* LaPdGa2Al4 [P4/mmm], neutral Ga-on-Al antisite, 32-atom cell, from the pure elements: PBEsol (remark: doubtful) defect formation energy 0.1 eV